Simulation summary

Heusler FeCo2Ge (No. 225), Sn_Co center, 1 in 16 by OFR2 => density of states within about 0.4 eV of the Fermi level 0.854 states/eV per atom, spin polarisation near the Fermi level -60.17 %, net spin moment of the cell 44.44 μB, largest spin moment on one atom 2.964 μB
Pd3Ag4(1 0 0) surface (No. 71), 7.0 Å film by WC (remark: doubtful: it includes the strain energy of another functional's geometry) => surface energy 1.48 J/m2
ScPdIn2(1 1 0) surface (No. 12), 9.0 Å film by HSE => computed band gap 0.00 eV
Ti4Au4Al3Tl (No. 215) by vdW-DF-cx (remark: doubtful: it includes the strain energy of another functional's geometry) => energy of mixing from TiAuAl and TiAuTl in the F-43m structure -1.485 meV/atom
RhCo5Ni2(1 0 0) surface (No. 59), 10.1 Å film by HSE => computed band gap 0.00 eV
V4Ru3Co (No. 123), Mo_Ru center (8-fold site), 1 in 12 by r2SCAN+rVV10 => density of states within about 0.4 eV of the Fermi level 0.934 states/eV per atom, spin polarisation near the Fermi level 48.23 %, net spin moment of the cell 14.96 μB, largest spin moment on one atom 1.513 μB
Rh3Co4 (I4/mmm) by r²SCAN => density of states within about 0.4 eV of the Fermi level 1.050 states/eV per atom, spin polarisation near the Fermi level -40.79 %, largest spin moment on one atom 1.987 μB
TaCo2Al (Fm-3m), Sr substituting for Ta, 1 in 8 by mBEEF => density of states within about 0.4 eV of the Fermi level 0.321 states/eV per atom, spin polarisation near the Fermi level 70.08 %, net spin moment of the cell 13 μB, largest spin moment on one atom 1.107 μB
RbCN5O2 (P1), Na substituting for Rb, 1 in 4 by r²SCAN => lattice constant a 5.177 Å, lattice constant b 6.383 Å, lattice constant c 8.700 Å, mean distance from the doped site to its 8 nearest neighbours 2.885 Å, change in volume per atom -3.543 %
D022 TaPd3, Ca_Pd center (site 2 of 2), 1 in 27 by PET-OMat-S (machine-learned potential) => substitution energy 2.30 eV
Zn4P6N12Se (No. 217), V_N⁰ center, 46-atom cell, from the pure elements by r²SCAN => defect formation energy 4.02 eV
Pd6BC (P312) by GGA-PBEsol => longitudinal speed of sound in a polycrystal 5.179 km/s, transverse speed of sound in a polycrystal 2.347 km/s, elastic Debye temperature 336.2 K
Ag6ZnSn2(1 1 0) surface (No. 71), 5.7 Å film by HSE (remark: doubtful: it includes the strain energy of another functional's geometry) => surface energy 0.39 J/m2
NbCo2Ni2Ag (No. 44) by LDA (remark: doubtful) => bulk modulus 248 GPa
Ni3AuZn2(1 1 0) surface (No. 123), 7.9 Å film by SevenNet-0 (machine-learned potential) => surface energy 1.39 J/m2
CdBe2HgTe4 (No. 82) by GGA-PBEsol => elastic Debye temperature 214.3 K